Task: estimate the r2SCAN molecular dynamics result for the recoil ejection of Cl from the surface of clean Cu(110) + 11.2 Cl/nm² (individual trajectory of chlorine recoiling perpendicularly outward from the very top of the slab, initial kinetic energy 4.817 eV, 2 Cl–Cu bonds to the surface, 0 K, 0.72 nm² cell).
Answer: greatest force pulling the Cl back 1.83 eV/Å, rise of the Cl at the greatest force 0.96 Å, angle of its flight from the normal (as the Cl comes clear) 32 degrees, kinetic energy of its lateral motion (as the Cl comes clear) 0.36 eV, kinetic energy of the slab (as the Cl comes clear) 0.34 eV and largest displacement in the slab (as the Cl comes clear) 0.57 Å